Calculated properties

[LDA] AlGa2InS6 [R3], neutral S vacancy (site 2 of 2), pure-element reservoirs, 30-atom supercell: defect formation energy = 2.5 eV
[r2SCAN] WTaTiN3 [P3m1], neutral Ti vacancy, pure-element reservoirs, 24-atom supercell: defect formation energy = 3.0 eV
[revPBE+D3(BJ)] Al4Ba [I4/mmm], neutral Al vacancy (5-fold site), +1.5% biaxial (001) strain, 25-atom supercell, Al-rich conditions (remark: doubtful: it includes the strain energy of another functional's geometry): defect formation energy = 1.4 eV
[optB88-vdW] MoSSe [P3m1], neutral S vacancy (site 2 of 4), 36-atom cell, from the pure elements (remark: doubtful: it includes the strain energy of another functional's geometry): defect formation energy = 3.2 eV
[PET-OMat-S (machine-learned potential)] Ga4NP3 [P-4m2], neutral P interstitial, 32-atom cell, from the pure elements: defect formation energy = 1.2 eV
[PET-OMat-S (machine-learned potential)] Al2InN3 [P3m1], neutral Al vacancy (site 3 of 4), pure-element reservoirs, 36-atom supercell: defect formation energy = 8.0 eV
[r²SCAN+D3(BJ)] Cu2SO4 [Fddd], neutral O vacancy, pure-element reservoirs, 28-atom supercell: defect formation energy = 2.9 eV
[MACE-MPA-0 (machine-learned potential)] Sn2GeSiO8 [Cmmm], neutral O vacancy (next to 1 Si), pure-element reservoirs, 24-atom supercell: defect formation energy = 3.9 eV
[PBE] Zn2MgO3 [P1], neutral O vacancy (site 2 of 6), pure-element reservoirs, 24-atom supercell: defect formation energy = 4.1 eV
[vdW-DF2] Ni3CoSi8 [Pm-3m], neutral Si vacancy, pure-element reservoirs, 24-atom supercell (remark: doubtful: it includes the strain energy of another functional's geometry): defect formation energy = 0.0 eV
[PBE+D3(BJ)] romarchite (SnO), neutral Sn vacancy, 32-atom cell, Sn-rich growth conditions: defect formation energy = 2.2 eV
[EAM (force field)] hcp Re [P63/mmc], neutral Re vacancy, 36-atom cell, from the pure elements: defect formation energy = 3.5 eV